Calculated properties

crystal; space group; case; functional; remark; result
wurtzite ZnO; P63mc; Cu on Zn's site, charge +1, 2 unpaired electrons, no free-carrier scattering, 1e20 defects/cm³; r²SCAN + T-matrix and Boltzmann transport; "this method missed its lab check on dopants that give free carriers; the defect's scattering is probably a little low; leaves out scattering by the defect's spin or reorientation; the change in the bonds probably reaches beyond the atoms calculated; the longest shear waves are probably too slow; sensitive to a small gap between the defect's levels"; "mean phonon-defect scattering rate from the force-constant change alone (0.5 THz) 0.047 ns⁻¹; mean phonon-defect scattering rate from the force-constant change alone (1 THz) 0.60 ns⁻¹"
corundum-type gallium(III) oxide; -; Niᵢ defect, defect charge +2, spin moment 2 μB, concentration 1·10²⁰ cm⁻³, neglecting scattering by free electrons and holes; PBEsol (partly with r²SCAN force constants) + T-matrix and Boltzmann transport; "the same calculation in r2SCAN missed its lab check on dopants that give free carriers; the defect's scattering is probably a little low; leaves out scattering by the defect's spin or reorientation"; "mean phonon-defect scattering rate from the force-constant change alone (1.5 THz) 5.4 ns⁻¹; mean phonon-defect scattering rate from the force-constant change alone (2 THz) 19 ns⁻¹; mean phonon-defect scattering rate from the force-constant change alone (3 THz) 130 ns⁻¹; mean phonon-defect scattering rate from the force-constant change alone (4 THz) 130 ns⁻¹; mean phonon-defect scattering rate from the force-constant change alone (6 THz) 110 ns⁻¹; mean phonon-defect scattering rate from the force-constant change alone (8 THz) 180 ns⁻¹"
indium gallium zinc oxide; R3m, #160; Al_{Zn} defect, ordered model, q = +1, n_def = 1×10²⁰ cm⁻³, without phonon-carrier scattering; r²SCAN + T-matrix and Boltzmann transport; "this method missed its lab check on dopants that give free carriers; the defect's scattering is probably a little low; the real, disordered material conducts heat much less well"; "mean phonon-defect scattering rate from the force-constant change alone (0.5 THz) 0.010 ns⁻¹; mean phonon-defect scattering rate from the force-constant change alone (1 THz) 0.17 ns⁻¹; mean phonon-defect scattering rate from the force-constant change alone (1.5 THz) 1.3 ns⁻¹"
3C-silicon carbide; F-43m, #216; Co_{C} defect, spin-1/2 defects of charge +2 at 1×10²⁰ cm⁻³, off-site Co in a vacancy-interstitial-type geometry, free-carrier scattering omitted; PBEsol (partly with r²SCAN force constants) + T-matrix and Boltzmann transport; "the same calculation in r2SCAN missed its lab check on dopants that give free carriers; the defect's scattering is probably a little low; leaves out scattering by the defect's spin or reorientation; from a small supercell, whose images affect the defect strongly; the force constants are rough; sensitive to a small gap between the defect's levels"; "mean phonon-defect scattering rate from the force-constant change alone (2 THz) 0.77 ns⁻¹; mean phonon-defect scattering rate from the force-constant change alone (3 THz) 5.6 ns⁻¹; mean phonon-defect scattering rate from the force-constant change alone (4 THz) 36 ns⁻¹; mean phonon-defect scattering rate from the force-constant change alone (6 THz) 210 ns⁻¹; mean phonon-defect scattering rate from the force-constant change alone (8 THz) 180 ns⁻¹; mean phonon-defect scattering rate from the force-constant change alone (12 THz) 150 ns⁻¹"